crystal  symmetry  system  method  result  lab value
spinel CdCr2O4  Fd-3m  spins alternating (001) planes  PBE+U  maximum atom-resolved spin moment 2.682 μ_B  -
cubic MnGa2O4  Fd-3m  -  LAK  maximum atom-resolved spin moment 4.452 μ_B  ordered moment 3.6 μB (cubic, for Mn, 4.2 K)
trigonal VSnS4  P3m1  -2.25% (0001) biaxial strain  PBE+D3(BJ)  maximum atom-resolved spin moment 1.075 μ_B; strain energy Es 11.29 meV per atom; average in-plane stress (tensile positive) -4.109 GPa  -
monoclinic Sr3HfCr2O9  C2/m  -  PBE+U  maximum atom-resolved spin moment 2.090 μ_B  -